optB86b-vdW+U predicts that substitutional Hf on the vanadium site in magnesium vanadium oxide (Mg$_{3}$V$_{2}$O$_{8}$) in Cmce (1/4 substitution) has a net spin moment of the cell of 1 μB and a largest spin moment on one atom of 0.259 μB.
AM05 gives substitutional Mo on the Sn site in cubic SnO$_{2}$ in Pa$\bar{3}$ (x_Mo = 25%) a net spin moment of the cell of 0.000 μB and a largest spin moment on one atom of 0.000 μB.
r²SCAN+D3(BJ) predicts that a neutral Te-on-S antisite (site 2 of 5) in ZrMo3S5Te3 in P3m1 (36-atom cell) (remark: doubtful) has a net spin moment of the cell of 2.049 μB.
DFT (PBEsol) predicts that substitutional Sb on the S site (next to 6 Sr) in strontium lead sulfide (Sr$_{4}$PbS$_{5}$) in I4/mmm (1/25 substitution) has a net spin moment of the cell of 1 μB and a largest spin moment on one atom of 0.461 μB.